Calculated properties

* tetragonal InZnSb (space group P4/nmm, tetragonal): DFT-r2SCAN ρ_0 × λ (∥ c) 31.33 10⁻¹⁶ Ω m²
* rhombohedral aluminum carbide (space group R-3m, rhombohedral): DFT-PBEsol lowest optical phonon frequency at Γ (imaginary shown as negative) 167.8 1/cm, isotropic average of the lattice thermal conductivity tensor at room temperature 25.45 W/m·K, lattice thermal conductivity perpendicular to the c axis at room temperature 26.34 W/m·K, κ_L,c(300 K) 23.66 W/m·K, orientation-averaged phonon thermal conductivity at room temperature for isotopically pure material 25.49 W/m·K
* YPd2Si2 (space group I4/mmm): DFT (LDA) DOS within ~0.2 eV of E_F 0.494 states/eV per atom
* hexagonal nickel antimonide, 10 GPa: WC (remark: doubtful) average Fermi velocity 6.596 10⁵ m/s
* tetragonal MgSb2 (space group I4/mcm, tetragonal): MACE-MPA-0 (machine-learned potential) average volume per atom 25.3 Å^3/atom
* trigonal VNbC (space group P3m1, trigonal), keeping the TaNbC lattice: DFT-r2SCAN bulk modulus K 128 GPa
* tetragonal InAl2NAs2 (space group I-4m2, tetragonal), ε_biax = -1% in the (001) plane: DFT-PBE strain energy E_s 1.557 meV per atom, average in-plane stress (σ_xx + σ_yy)/2 (tensile > 0) -1.268 GPa
* orthorhombic barium chloride: DFT-PBEsol CBM effective mass 0.70 m₀